Simulation summary

a free-standing (-111) film of 6 cation layers cut from monoclinic (P21/c) HfO2, with 2 H2O taken up on each face, doped with 2 Al for Hf and 1 O vacancy per 44 Å² cell, dopants in the outermost cation layer | one-shot HSE06 on r²SCAN+rVV10 orbitals and geometries (remark: the same calculation in r2SCAN+rVV10 missed its lab check; includes a lasting rearrangement of the host) | segregation energy from the film's middle (negative if favorable) -1.091 eV per Al